Calculations on VB2O4 [C2/c, #15] with r2SCAN+U yield a formation enthalpy of -2.55 eV atom⁻¹.